Calculated properties

ordered La3IrSe1.5S0.5 (C2/m, no. 12); r2SCAN+rVV10; Fermi-level density of states: 0.57 per eV per atom